1. monoclinic NbO(PO4) (P21/c): r2SCAN meta-GGA D_calc 3.31 g/cm^3, E_hull (compound itself excluded from the hull) -40 meV/atom, cohesive energy (E_coh) 6.13 eV/atom